First-principles data

Br4CsCu2Li (space group I222, no. 23), neutral Cu vacancy (V_Cu), simulation box of 32 atoms by SOGGA11-X -> largest spin moment on one atom 0.727 μB
Al7AsP6 (space group R3m, no. 160), neutral P vacancy (V_P) (site 5 of 6), simulation box of 56 atoms by TASK -> largest spin moment on one atom 0.088 μB
AlF6Fe (space group R-3, no. 148) by mBEEF -> largest spin moment on one atom 4.331 μB
Ba2CuO7Si2 (space group P-421m, no. 113) by r2SCAN+D3(BJ) -> largest spin moment on one atom 0.700 μB
CuZn2WO6 (space group P1) by DFT-PBEsol -> largest spin moment on one atom 0.578 μB
MoSe6VW, 2D form by r2SCAN+rVV10 -> largest spin moment on one atom 0.975 μB
CoCsK2O2 (space group I4/mmm, no. 139) by r2SCAN+rVV10 -> largest spin moment on one atom 1.750 μB
GdNbO4 (space group C2/c), N substituting for O (3-fold site), 1 in 16 by DFT-PBEsol -> largest spin moment on one atom 6.877 μB
SmSeO3Cl (space group Pnma), (010) surface, 7.1 Å film by PBEsol+SOC -> largest spin moment on one atom 4.961 μB, largest orbital moment on one atom, in size 1.857 μB
MnO4Ti (space group I-4m2, no. 119) by DFT-r2SCAN -> largest spin moment on one atom 2.831 μB
alpha-CuH4O4P2 by PBEsol+U+SOC -> largest spin moment on one atom 0.711 μB, largest orbital moment on one atom, in size 0.119 μB
Au3Mn, thin (0001)-oriented layer, approximately 9 Å thick, with Pt on the outermost Au sites by DFT-HSE06 -> largest spin moment on one atom 4.585 μB